Crystal; Symmetry; Case; Method; Remark; Result
C2H8ClNOSi; No. 2; -; evGW0@PBEsol; -; calculated smallest direct gap 8.388 eV
Mn2Rh3P; P-3m1; -; DFT-PBEsol; -; formation energy -0.25 eV/atom
Ag2 Br1 F3 Pd1; No. 38; at the lattice parameters of K2PdF3Br; DFT (LDA); -; calculated smallest direct gap 0.550 eV
Co1 Ge2 Ni3; No. 99; at the lattice parameters of PtNi3Ge2; DFT (LDA); -; magnetic moment 0.04 μB/atom
Ba1 O6 Pb1 Ti2; No. 38; -; DFT-HSE06; -; calculated smallest direct gap 3.711 eV
B2 Nb1 W1; No. 38; -; OFR2; -; "density of states within about 0.2 eV of the Fermi level 0.366 states/eV per atom; mean Fermi velocity 5.939 10⁵ m/s"
Al1 Ga1 Ir1 Ni1; No. 216; -; PBEsol+DMFT; -; calculated band gap 0.00 eV
C1 Cd2 La1 Os2; No. 123; -; PET-OMAD-S (machine-learned potential); -; volume 17.6 Å³/atom
Cr4 Hf1 Ta3; No. 123; -; PET-OMat-S (machine-learned potential); -; "elastic constant C44 45.52 GPa; Poisson's ratio (Hill average) 0.359; longitudinal speed of sound in a polycrystal 4.489 km/s; transverse speed of sound in a polycrystal 2.103 km/s; elastic Debye temperature 283.7 K"
Nb3 Pt1 Ru4; No. 139; -; PET-OMat-S (machine-learned potential); without LO-TO splitting; highest zone-center phonon 238 cm-1
C4H4Cl2HgN2; No. 15; -; r²SCAN+D3(BJ); -; formation energy -0.16 eV/atom
Li1 Mg1 Pb1 Pd1; No. 216; -; DFT-HSE06; -; "density of states within about 0.2 eV of the Fermi level 0.234 states/eV per atom; mean Fermi velocity 11.27 10⁵ m/s; shear modulus (Hill average) 29.77 GPa; Young's modulus (Hill average) 77.81 GPa; elastic constant C11 84.16 GPa; elastic constant C12 58.53 GPa"